Within crystal optics for second-harmonic generation (r2SCAN's bands, shifted to HSE06's gap), Pb2ZrTiO6 (space group I4mm) (wavelength: 1064) is found to have a birefringence Δn at 1064 nm of 0.048 and a min. phase-matched λ2ω of 717 nm. MgZn2As2 (space group P-3m1) was studied in r2SCAN+rVV10, where its net magnetization equals 0.00 μ_B/atom.